DFT results

PBE+D3(BJ) predicts that BrClCu₂ (P4₂cm, #101) has a lattice constant a of 3.877 Å and a lattice constant c of 11.96 Å.

In the lab, Bi2Te3 (R-3m) shows a hole mass of 0.21 m_e (300 K). rev-vdW-DF2 predicts that rhombohedral Bi₂Te₃ (remark: doubtful: the gap is so narrow that the bands may be inverted) has a hole mass (harmonic mean over directions) of 0.083 m_e.

PBE gives Ge9Sn (R3m) a density of states within about 0.4 eV of the Fermi level of 0.056 states/eV per atom.

MACE-MPA-0 (machine-learned potential) gives neutral In on the Ga site (site 2 of 2) in AlGa₂InSb₄ (Pmm2, #25) (32 atoms per supercell, pure elements as reference) a defect formation energy of 0.14 eV.

PBEsol gives the (100) surface of Ga5P2As3 (Imm2) (7.9 Å film) an ionization potential of 5.11 eV.

PET-OMat-S (machine-learned potential) gives a Ge substitutional on Ga (6-fold site) in Ga₃Te₄ (I4₁/amd, #141) (1 of 12 replaced) a substitution energy of 0.32 eV.

PBEsol gives the (110) surface of CuSi2N3 (Cmc21) (9.5 Å film) a surface energy of 1.60 J/m².

r²SCAN+D3(BJ) gives the neutral Xe interstitial in α-BeBr₂ (calculated in a cell of 30 atoms) a calculated widest gap near the Fermi level of 5.463 eV and a calculated gap between filled and empty levels of 5.463 eV.

SevenNet-l3i5 (machine-learned potential) gives a N substitutional on O in cuprite Cu₂O (1 of 8 replaced) a substitution energy of 2.75 eV.

In experiments on Ag (Fm-3m), the mean surface energy is 1.12 J/m² (at the melting point). r2SCAN gives Ag(110) (Fm3̄m, #225) (10.0 Å thick layer) (remark: doubtful: it includes the strain energy of another functional's geometry) a surface energy of 1.06 J/m².

HSE06@PBE predicts that O₄SiSn(100) (Pmn2₁, #31) (5.9 Å thick layer) has a calculated smallest direct gap of 3.117 eV.

PBE predicts that GeS₆SrTe(112̄0) (P312, #149) (6.3 Å thick layer) (remark: doubtful: the cells may differ in a second way, such as a distortion that only some of them made, so their differences needn't come from the stated change) has an electron affinity of 4.54 eV.

r2SCAN predicts that a 2D form of AlInSSe (remark: doubtful) has an electron affinity of 3.40 eV.

revTPSS gives Al₃As₂N(100) (I4̄m2, #119) (5.6 Å thick layer) (remark: doubtful: it includes the strain energy of another functional's geometry) a surface energy of 0.86 J/m².

RPBE+D3 gives a 2D form of BiSb₃Se₃Te₃ (Cm, #8) (2L) (remark: doubtful) an electron affinity of 4.20 eV.

PBEsol gives a neutral Ir vacancy in IrLaSi₃ (I4mm, #107) (45 atoms per supercell, pure elements as reference) a defect formation energy of 3.69 eV.